First-principles data

compound  system  method  result
isolated neutral He–Ca atom pair  most stable electronic state found within the spin-unrestricted approach  scalar-relativistic r2SCAN  expectation value of S² (0.25 Å apart) 2.00; expectation value of S² (0.3 Å apart) 2.00; expectation value of S² (0.35 Å apart) 2.00; expectation value of S² (0.4 Å apart) 2.00; expectation value of S² (0.45 Å apart) 2.01; expectation value of S² (0.5 Å apart) 2.01
isolated neutral Ar–Pt atom pair  most stable electronic state found within the spin-unrestricted approach  scalar-relativistic r2SCAN  expectation value of S² (2.2 Å apart) 0.00; expectation value of S² (2.4 Å apart) 2.00; expectation value of S² (2.6 Å apart) 2.00; expectation value of S² (2.8 Å apart) 2.00